First-principles data

| Crystal | Space group | System | Functional | Remark | Relative energy of adsorption ΔE<sub>ad</sub>(CO) − ΔE<sub>ad</sub>(H<sub>2</sub>O) at a surface metal or metalloid ion [eV] |
|---|---|---|---|---|---|
| YVO3 | Pnma | (121) surface | r2SCAN+U | with the H2O split | 0.99 |